Computed values

compound; space group; method; longest distance from B to its first shell of neighbours [Å]
CrB4; Immm; DFT (r2SCAN); 1.855